Computed values

Formula & Symmetry & Case & Functional & sub-direct-gap refractive index n(589 nm) & Δn at 589 nm (for hν < direct E_g) \\
\hline
Ba₄Ta₂O₉ & No. 176 & gap: own, wavelength: 589, thickness: 500 & r2SCAN with independent particles and r2SCANh's gap, at 589 nm & 1.95 & 0.069 \\